Computed values

r²SCAN predicts that the Zn interstitial in tetragonal iridium dioxide [P4_2/mnm] has a Bader charge of Zn of 1.27 e, a magnetic moment of Zn of 0 μB, a relaxation volume of 11.5 Å³, a shortest Zn-O distance of 1.95 Å and a shortest Zn-Ir distance of 2.51 Å.
r²SCAN predicts that substitutional Zn on the Cu site in cuprite (copper(I) oxide) (charge -1, atom: Zn with 2 O at 1.98 Å and 1 Cu at 2.48 Å, part of the defect) has a Bader charge of Zn (ground state) of 0.65 e.
r²SCAN on r²SCAN+rVV10 geometries gives a surface Zn atom (bonded to 3 O, and to O of the adsorbate; 1.3 Å below the adsorbate-free surface's top heavy atom; one of 2 alike) beside the adsorbed product of the step OH* + tBuOH → OtBu* + H2O on ZnO(0001) (wurtzite, hydroxylated, 5.6 bridging OH/nm²) (surface coverage 0.92 nm⁻²) (remark: the slab has an unscreened polarization field; the product may have lower forms) a Bader charge of Zn (ground state) of 1.27 e, a Bader charge of Zn (with the core hole, counting its charge) of 1.84 e and a range of the initial-state Zn 2p3/2 shifts over the like atoms (highest less lowest) of 0.07 eV.
r²SCAN predicts that substitutional N on the As site next to substitutional Zn on the Ga site in gallium(III) arsenide (charge -1, atom: Zn with 1 N at 2.12 Å and 3 As at 2.51 Å, part of the defect) has a Bader charge of Zn (ground state) of 0.73 e.
r²SCAN predicts that Ag on Zn's site next to a vacancy of S in zinc-blende ZnS [F-43m] (charge -1, atom: Zn with 3 S at 2.40 Å and 1 Ag at 2.66 Å, 2.0 Å from the defect) has a Bader charge of Zn (ground state) of 0.77 e and a change in the Bader charge of Zn (from the perfect crystal) of -0.17 e.
r²SCAN on r²SCAN+rVV10 geometries gives a Zn atom (bonded to 2 C, and to N of the surface) of intact adsorbed ZnMe2 on clean TiN(100) slab (surface coverage 0.86 nm⁻²) a Bader charge of Zn (ground state) of 0.78 e, a Bader charge of Zn (with the core hole, counting its charge) of 1.06 e and an adsorbate's gain of Bader electrons with the core hole (which overstates the charge transfer) of 0.66.
r²SCAN gives substitutional Si on the Al site next to substitutional Zn on the Al site in aluminum nitride (charge 0, atom: Zn with 4 N at 2.00 to 2.08 Å, part of the defect) a Bader charge of Zn (ground state) of 1.08 e.
r²SCAN gives interstitial Se in zinc(II) selenide (charge state 0) a Bader charge of Zn (mean over 2 atoms 4.6 Å from the defect's centre) of 0.81 e and a Bader charge of Zn (mean over 2 atoms 4.7 Å from the defect's centre) of 0.80 e.